DFT results

ordered Ta0.5Nb0.5C(11-20) (space group P-6m2), 7.3 Å film; DFT (LDA); electron work function: 4.42 eV
WVO4 (tungsten vanadium oxide) (space group Cmmm), (0 1 0) face, 3.4 Å film; DFT-PBE; electron work function: 4.85 eV
VAg3 (space group Pm-3m), (111) surface, 4.8 Å film; DFT-PBE; electron work function: 4.32 eV
tellurium-I(0001), 7.9 Å film; DFT-PBE; electron work function: 4.91 eV [measured: Te (A8, P3121): work function 4.73 eV (thermionic)]
W2MoSi6 (space group C222), (001) surface, 19.8 Å film; DFT-PBE; electron work function: 4.21 eV
Sn2Ge2Se5O3, 2D sheet; DFT-PBE (remark: doubtful); electron work function: 5.48 eV
Hf3C2N (space group Immm), (001) surface, 19.4 Å film; DFT-PBEsol; electron work function: 3.81 eV
Pb2SnSe3 (lead tin selenide) (space group I4/mmm), (1 0 0) face, 6.4 Å film; DFT-PBEsol (remark: doubtful); electron work function: 4.23 eV
FeCoTe2 (iron cobalt telluride) (space group Imm2), (1 0 0) face, 7.9 Å film; RPBE (remark: doubtful); electron work function: 4.10 eV
WTiTe4 (tungsten titanium telluride), 2D sheet; DFT-PBEsol; electron work function: 4.95 eV
Si2CGe(11-20) (space group P3m1), 5.2 Å film; DFT (LDA); electron work function: 4.78 eV
WSiC2(11-20) (space group P63mc), 4.7 Å film; DFT-PBE; electron work function: 4.66 eV
VGe2Sb (space group R3m), (11-20) surface, 5.5 Å film; LDA+SOC; electron work function: 4.44 eV
TaWSe4 (tantalum tungsten selenide) (space group C2/m), 2D sheet, 3 layers; r2SCAN+rVV10; electron work function: 5.54 eV
YMnSi (yttrium manganese silicide) (space group P4/nmm), (1 0 0) face, 9.7 Å film; DFT (r2SCAN) (remark: doubtful); electron work function: 3.47 eV
Cu-Al compound CuAl3 (space group C2/m), (0 1 0) face, 5.6 Å film; DFT-PBEsol; electron work function: 4.42 eV
Hf2Ga (space group I4/mcm), (101) surface, 10.4 Å film; DFT-PBE; electron work function: 3.70 eV
NbMoSe4 (niobium molybdenum selenide) (space group Pmmn), 2D sheet, 4 layers; vdW-DF2; electron work function: 5.89 eV
Ta-Mo compound TaMo, (010)-oriented slab, about 14 Å thick ({110} on the underlying cubic axes); DFT-PBE; electron work function: 4.74 eV
aluminum antimonide, neutral aluminum antisite on the antimony site (Al_Sb) in a sheet, 36-atom cell; WC; electron work function: 4.02 eV
hexagonal close-packed manganese metal(0001), 16.1 Å film; DFT (r2SCAN) (remark: doubtful); electron work function: 5.02 eV [measured: Mn (I-43m): work function 3.95 eV (mean of literature values)]
B1 scandium mononitride(0 0 1), 9.0 Å film; DFT-PBEsol; electron work function: 3.30 eV
La-Mn-Ga compound La2MnGa6, (111)-oriented slab, about 10 Å thick (on the ordered crystal's own axes); DFT-PBEsol; electron work function: 3.91 eV
NiAs-type PtSb(10-10) (space group P63/mmc), 14.6 Å film; DFT-PBE; electron work function: 4.49 eV
NaTl-type LiZn(1 1 1), 3.5 Å film; DFT-PBE; electron work function: 3.68 eV
Co-Pd-Ni compound CoPdNi (space group P3m1), (11-20) face, 5.2 Å film; DFT-PBEsol; electron work function: 4.63 eV
rutile-type tungsten dioxide(0 0 1), 4.1 Å film; DFT-PBE; electron work function: 3.21 eV [measured: WO2 (P21/c): work function 4.95 eV]
W-Re compound WRe, (010)-oriented slab, about 9 Å thick ({110} on the underlying cubic axes); rSCAN; electron work function: 5.14 eV
Fe-Co-Pd compound Fe2CoPd (space group P4/mmm), (1 1 0) face, 5.7 Å film; DFT-PBEsol; electron work function: 4.87 eV
CaSi2, (11-20) film, about 10 Å thick, with Ba for the outermost Ca; DFT-PBE; electron work function: 2.98 eV
Ge2SiC(11-20) (space group P3m1), 5.4 Å film; DFT-PBE; electron work function: 4.97 eV
Co-Pt compound CoPt (space group R-3m), (11-20) face, 6.6 Å film; DFT (r2SCAN); electron work function: 4.76 eV